Zn<sub>4</sub>HgSeTe<sub>4</sub> (Cm) was studied in GGA-PBEsol, where its formation energy from the elements equals -0.38 eV/atom.